We ran ωB97M-V//r2SCAN+rVV10 on the reaction [C2F3O2]* + MoO2Cl2 → Cl* + [C2F3O2]MoO2Cl* at a full inhibitor layer of CF3COOH (bound by CF3COOH + OH* → C2O2F3* + H2O; 3.6 per nm²), less one molecule per cell, on amorphous Al2O3 surface bearing 7.2 OH groups per nm² (1.11 nm² surface unit cell) (remark: not checked against measurements; one patch of a glass that a learned potential made; the slab has a lower form) and found that its transition-state energy (relative to the separated reactants) is 0.37 eV and its activation barrier (from the adsorbed state) is 1.49 eV.
We ran rev-vdW-DF2//r2SCAN+rVV10 on the etch step (*O)2SiF2 + Cl(g) → (*O)SiClF2 + *O• (Cl• breaking the Si-O back bond, from the Si side; once the site has reacted with 1 HF) on amorphous SiO2 (4.1 F nm⁻²) (starting geometry around one Si atom: Si-F bonds of 1.56 and 1.57 Å, Si-O bonds of 1.60 and 1.60 Å, in a cell of 1.45 nm²) (remark: r2SCAN+rVV10 missed its lab check on barriers; one patch of a glass that a learned potential made; one site of one small amorphous model; semilocal DFT tends to lower or remove radicals' barriers; the surface is metastable, as it has a lower form; without the halogen atom's spin-orbit coupling) and found that its transition-state energy (relative to the separated reactants) is 0.85 eV.
When the reaction HfCp(NMe2)3 → C11H22HfN3* + H* (by C-H scission; HfCp(NMe2)3 = (cyclopentadienyl)tris(dimethylamido)hafnium) at a full inhibitor layer of methanethiol (bound by MeSH → CH3S* + ½ H2; 6.3 per nm²), less one molecule per cell, on clean Ru(0001) (1.57 nm² surface unit cell) is calculated with rev-vdW-DF2//r2SCAN+rVV10 (remark: not checked against measurements; the inhibitors move aside, over an unknown barrier), the transition-state energy (relative to the separated reactants) is 0.22 eV, the activation barrier (from the adsorbed state) is 0.82 eV, the shift of the transition-state energy by the inhibitor (inhibited less uninhibited surface, each at its best site) is 2.55 eV and the reaction energy (from the separated reactants to the adsorbed products) is -0.23 eV.
We ran optB88-vdW//r2SCAN+rVV10 on the reaction Ru(EtCp)2 → C14H17Ru* + H* (by C-H scission; Ru(EtCp)2 = bis(ethylcyclopentadienyl)ruthenium) at a full inhibitor layer of 3-hexyne (bound by hexyne → C6H9* + ½ H2; 3.3 per nm²), less one molecule per cell, on clean Mo(110) (1.54 nm² surface unit cell) (remark: not checked against measurements) and found that its transition-state energy (relative to the separated reactants) is -0.03 eV, its activation barrier (from the adsorbed state) is 0.84 eV, its shift of the transition-state energy by the inhibitor (inhibited less uninhibited surface, each at its best site) is 2.45 eV and its reaction energy (from the separated reactants to the adsorbed products) is -1.02 eV.
When the reaction Si-C + HCl → Si-Cl + H-C of one molecule with one Si-C bond in Si36N22C28H54 model of a-SiCN:H at 39 at% H (single representative site, bond length 1.85 Å, nearest neighbors 1 H, 1 N and 2 C for the attacked Si and 1 H and 3 Si for the leaving C, whose other bonds lie at 106°, 110° and 116° to the breaking bond) is calculated with r2SCAN+rVV10 (remark: barely checked against measurements; the glass is a bond-switching model; probably about 0.2 eV too low, to judge by coupled cluster on molecules; the highest of 2 saddles), the transition-state energy (relative to the free gas and the empty glass) is 2.05 eV and the activation barrier (from the molecule's lowest state beside the bond) is 2.28 eV.
We ran r2SCAN+rVV10 on the reaction [C2H5S]* + HfCl4 → Cl* + [C2H5S]HfCl3 at a full inhibitor layer of ethanethiol (bound by EtSH → C2H5S* + ½ H2; 6.1 per nm²) on clean W(110) (1.48 nm² surface unit cell) (remark: not checked against measurements; from a constrained structure, not a true saddle; the top may be a constrained point on the way into the layer) and found that its transition-state energy (relative to the separated reactants) is 1.37 eV.
When the reaction [C4H10O3P]H* + Hf(NMe2)4 → [C4H10O3P]Hf(NMe2)3* + HNMe2 (Hf(NMe2)4 = tetrakis(dimethylamido)hafnium) at a full inhibitor layer of butylphosphonic acid (bound by BuPO3H2 + OH* → PC4H10O3* + H2O; 3.3 per nm²) on amorphous HfO2 surface bearing 6.7 OH groups per nm² (1.19 nm² surface unit cell) is calculated with HSE06-D3(BJ)//r2SCAN+rVV10 (remark: not checked against measurements; from a constrained structure, not a true saddle; one patch of a glass that a learned potential made; the top may be a constrained point on the way into the layer), the transition-state energy (relative to the separated reactants) is -0.46 eV.
We ran optB88-vdW//r2SCAN+rVV10 on the reaction Ru(tmm)(CO)3 → Ru(tmm)(CO)2* + CO (Ru(tmm)(CO)3 = tricarbonyl(trimethylenemethane)ruthenium) at a full inhibitor layer of 2,2,6,6-tetramethyl-3,5-heptanedione (enol) (bound by Hthd + NH2* → C11H19O2* + NH3; 1.7 per nm²), less one molecule per cell, on NH2/NH-terminated amorphous Si3N4 (4.3 NH2/nm², 4.3 NH/nm²) (1.16 nm² surface unit cell) (remark: not checked against measurements; its edge-sharing tetrahedra may be unusually reactive; one patch of a glass that a learned potential made; the reference layer relaxed to a lower form; the slab has a lower form) and found that its transition-state energy (relative to the separated reactants) is 0.83 eV, its activation barrier (from the adsorbed state) is 1.78 eV, its shift of the transition-state energy by the inhibitor (inhibited less uninhibited surface, each at its best site) is 0.12 eV, its reaction energy (from the separated reactants to the adsorbed products) is 0.33 eV and its reaction energy (from the separated reactants to the separated products) is 0.66 eV.
We ran rev-vdW-DF2//r2SCAN+rVV10 on the reaction Ru(tmm)(CO)3 → Ru(tmm)(CO)2* + CO (Ru(tmm)(CO)3 = tricarbonyl(trimethylenemethane)ruthenium) at a full inhibitor layer of trimethoxy(propyl)silane (bound by Si(nPr)(OMe)3 + H* → SiC5H13O2* + CH4O; 1.8 per nm²), less one molecule per cell, on TiN(111) + 1 ML O (next-layer N sites) + 1/3 ML H (on O) (1.62 nm² surface unit cell) (remark: not checked against measurements; a spectator ligand has slipped on or left its metal; from a constrained structure, not a true saddle; other bonds change too; the top may be a constrained point on the way into the layer) and found that its transition-state energy (relative to the separated reactants) is 1.51 eV, its activation barrier (from the adsorbed state) is 2.19 eV and its shift of the transition-state energy by the inhibitor (inhibited less uninhibited surface, each at its best site) is 0.32 eV.
When the reaction Si-N + HCl → Si-Cl + H-N of one molecule with one Si-N bond in amorphous SiOCN with 11% H (modelled as Si40O40N18C10H14) (lowest found in a search over such bonds) is calculated with PBE0-D3(BJ) on r2SCAN+rVV10 geometries (remark: barely checked against measurements; the glass is a bond-switching model; probably about 0.2 eV too low, to judge by coupled cluster on molecules; the attacked bond doesn't fully break), the transition-state energy (relative to the free gas and the empty glass) is -0.49 eV.
We ran rev-vdW-DF2//r2SCAN+rVV10 on the reaction [C4H4N]* + Hf(NMe2)4 → NMe2* + [C4H4N]Hf(NMe2)3* (Hf(NMe2)4 = tetrakis(dimethylamido)hafnium) at a full inhibitor layer of pyrrole (bound by pyrrole → C4H4N* + ½ H2; 4.0 per nm²) on clean Cu(111) (1.48 nm² surface unit cell) (remark: not checked against measurements) and found that its transition-state energy (relative to the separated reactants) is 1.12 eV and its activation barrier (from the adsorbed state) is 1.87 eV.